{"formula": "α-cristobalite SiO2(101) surface with 4.9 single silanol groups per nm²", "case": "band of the twist of CH2 bonded to C and N (mixed with the rock of CH3 bonded to C; wag of CH2 bonded to C and N; 6 modes per cell) at the reacting site after the step O-H* + Hf(NEt2)4 → O-Hf(NEt2)3* + HNEt2, 1.6 nm² per periodic cell", "xc": "GGA-PBEsol", "remark": "not checked against measurements; the product may have lower forms", "IR intensity per cell from the dynamic dipole normal to the surface [km/mol]": 5.6}